Within LDA, Al1 Ga1 Ni2 (space group P4/mmm, #123) is found to have a formation enthalpy of -0.56 eV per atom. In experiments on Lu2S3 (rhombohedral, R-3c), the density is 6.26 g/cm³ (298 K). Lu2S3 (space group P21/m) was studied in HSE06, where its density equals 5.983 g/cm^3, its average nearest-neighbor distance ⟨dNN⟩ equals 2.612 Å, its unit-cell parameter a equals 6.751 Å, its cell parameter along the b axis equals 3.905 Å, its c equals 9.557 Å and its angle β between the conventional lattice vectors a and c equals 100.6 degrees.